When a lone Al adatom at a step of Cu(100) whose edge runs along a close-packed row is calculated with transition-state theory on RPBE with r2SCAN+rVV10's prefactor (remark: the same calculation in r2SCAN+rVV10 missed its lab check on barriers; the prefactor is assumed, and may be tenfold off), the exchange-mediated step-descent rate per path, 25 °C is 7.8e+07 s⁻¹, the exchange-mediated step-descent rate per path, 100 °C is 7.6e+08 s⁻¹, the exchange-mediated step-descent rate per path, 250 °C is 1e+10 s⁻¹ and the exchange-mediated step-descent rate per path, 400 °C is 4.3e+10 s⁻¹. We ran transition-state theory on RPBE with PBEsol's prefactor on a single Rh adatom at an A-type step on Rh(111) with 50% W in the edge row, at every other site (remark: the same calculation in r2SCAN+rVV10 missed its lab check on barriers; the added element's arrangement is assumed; the prefactor is assumed, and may be tenfold off) and found that its exchange-mediated step-descent rate per path, 25 °C is 3.5e+06 s⁻¹, its exchange-mediated step-descent rate per path, 100 °C is 5.1e+07 s⁻¹, its exchange-mediated step-descent rate per path, 250 °C is 1.1e+09 s⁻¹ and its exchange-mediated step-descent rate per path, 400 °C is 6.1e+09 s⁻¹. When a single Ir adatom at an A-type step on Ir(111) with 50% Al in the edge row, at every other site is calculated with transition-state theory on PBEsol with r2SCAN+rVV10's prefactor (remark: the same calculation in r2SCAN+rVV10 missed its lab check on barriers; the adatom is metastable, as it's lower once it enters or rearranges the surface; the added element's arrangement is assumed; the prefactor is assumed, and may be tenfold off; only a scale, as the barrier is under 3 kT), the exchange-mediated step-descent rate per path, 100 °C is 1.3e+11 s⁻¹, the exchange-mediated step-descent rate per path, 250 °C is 2.9e+11 s⁻¹ and the exchange-mediated step-descent rate per path, 400 °C is 4.7e+11 s⁻¹.